Calculated properties

We ran r2SCAN+rVV10 on the etch step (*O)3Si(OSi(CH3)3) + HF(g) + NH3(g) → (*O)2SiF(OSi(CH3)3) + *OH + NH3(g) (HF breaking the Si-O back bond, with NH3 as the proton's relay) on a-SiO$_{2}$ with 2.1 OSiMe3/nm² and 2.1 OH/nm² (Si site with initial Si-O bond lengths of 1.59, 1.61, 1.65 and 1.65 Å, cleavage of the 1.61 Å bond, 1.45 nm² surface cell) (remark: not checked against measurements; a better way to the gas may need less; one patch of a glass that a learned potential made; one site of one small amorphous model) and found that its E$_{des}$ of the gaseous product is 0.65 eV.